Computed values

La2CoGe2 (C2/m) was studied in HSE06, where its density of states within about 0.4 eV of the Fermi energy equals 0.462 states/eV per atom.